Within rVV10, trigonal In₂Ca₂S₅ [P3̄m1, No. 164] ((0001) in-plane biaxial strain of -1.6%) (remark: without LO-TO splitting) is found to have a highest zone-center phonon frequency of 399 cm⁻¹. Within SOGGA11, tetragonal B₂PAs [P4̄m2, No. 115] (pressurized to 4 GPa) (remark: without LO-TO splitting) is found to have a highest zone-center phonon frequency of 770 cm⁻¹. cubic Zn₅Sc [F4̄3m, No. 216] was studied in HISS (remark: without LO-TO splitting), where its highest zone-center phonon frequency equals 283 cm⁻¹. tetragonal ordered Ru₂ZnSn₀.₅Ge₀.₅ [P4/mmm, No. 123] was studied in SevenNet-l3i5 (machine-learned potential) (remark: without LO-TO splitting), where its highest zone-center phonon frequency equals 211 cm⁻¹.